compound, symmetry, case, functional, remark, work function [eV]
(110)-oriented Ca8RhAg2 surface, "C2/m, #12", 10.0 Å thick, HSE06 hybrid DFT, -, 2.7
(10-10)-oriented Ni2AgIn surface, "P-3m1, #164", 14.6 Å thick, HSE06 hybrid DFT, -, 4.0
(101)-oriented Zr4GeSi surface, "P4/mcc, #124", 6.2 Å thick, HSE06 hybrid DFT, -, 3.2
TiBi2, Fddd, "(100) surface, 8.6 Å film", vdW-DF3-opt1, -, 4.4
(100)-oriented TaWMo4 surface, "Cmmm, #65", 4.5 Å thick, DFT (PBEsol), -, 4.5
(110)-oriented MgMnAu2 surface, "Fm-3m, #225", 4.5 Å thick, PBEsol+SOC, -, 4.2
(110)-oriented AuAg5 surface, "P4/mmm, #123", 8.1 Å thick, r2SCAN meta-GGA, -, 4.3
(001)-oriented ScPtIn2 surface, "Cmcm, #63", 3.8 Å thick, HSE06 hybrid DFT, -, 3.9
(100)-oriented CrRh3 surface, "I4/mmm, #139", 7.5 Å thick, TASK, doubtful, 4.4
(101)-oriented ZrCd surface, "P4/nmm, #129", 8.7 Å thick, v2-sregTM, -, 3.7
(010)-oriented Ag2Cu3In surface, "Cm, #8", 4.6 Å thick, DFT-LDA, -, 4.6
(11-20)-oriented BaSrPt surface, "P3m1, #156", 11.0 Å thick, DFT (PBEsol), -, 2.5
(11-20)-oriented ScZrPSe surface, "R3m, #160", 9.2 Å thick, r2SCAN meta-GGA, -, 3.4
(11-20)-oriented SrHfB2C2 surface, "P-3m1, #164", 8.9 Å thick, r2SCAN meta-GGA, -, 2.4
(111)-oriented Sc6Ga2N surface, "Fm-3m, #225", 20.1 Å thick, HSE06 hybrid DFT, -, 3.9
Mn3Ga2Al2, -, "(100) thin film, film thickness ~8 Å, plane indexed on the ordered lattice", DFT-LDA, -, 4.5
(010)-oriented HfTiBi surface, "Pnma, #62", 7.6 Å thick, HSE06 hybrid DFT, -, 3.7
(100)-oriented AuAg8 surface, "I4/mmm, #139", 17.2 Å thick, HSE06 hybrid DFT, -, 4.1
Zr2CoGa3, -, "(10-10) thin film, slab thickness of about 9 Å, indexed in the ordered cell, Ga atoms nearest the surface replaced with Al", HSE06 hybrid DFT, -, 3.8
(11-20)-oriented AgCu3Al3 surface, "R3m, #160", 4.1 Å thick, DFT (PBEsol), "doubtful: the cells may differ in a second way, such as a distortion that only some of them made, so their differences needn't come from the stated change", 4.4
Y5Bi4Se, I4/m, "(100) surface, 19.4 Å film", HSE06 hybrid DFT, -, 3.5
Ti8Ta, I4/mmm, "(110) surface, 12.2 Å film", optPBE-vdW, -, 4.3
(110)-oriented AuAgIn surface, "I4mm, #107", 9.0 Å thick, DFT (PBEsol), -, 4.4
(110)-oriented TaAu5 surface, "P4/mmm, #123", 8.2 Å thick, DFT (PBEsol), -, 5.0
In2Sn5, Immm, "(010) surface, 11.2 Å film", DFT (PBEsol), -, 4.1
(001)-oriented W2Cr surface, "Cmcm, #63", 8.7 Å thick, DFT-LDA, -, 5.1
(11-20)-oriented Mo4InGeC2 surface, "P-6m2, #187", 7.8 Å thick, DFT (PBEsol), -, 4.3
HfAgZn, -, "(11-20) thin film, thickness ≈ 9 Å, In substituted for the outermost Ag", r2SCAN meta-GGA, -, 4.4
(11-20)-oriented Ba2Pt6AlP surface, "R-3m, #166", 13.1 Å thick, WC, -, 4.1
(110)-oriented MgNbPt2 surface, "P4/mmm, #123", 4.0 Å thick, optB88-vdW, -, 4.5
(110)-oriented PdNi4 surface, "I4/mmm, #139", 9.0 Å thick, DFT (PBEsol), -, 5.1
(100)-oriented Ag3SiTe4 surface, "I-42m, #121", 15.4 Å thick, r2SCAN meta-GGA, -, 4.5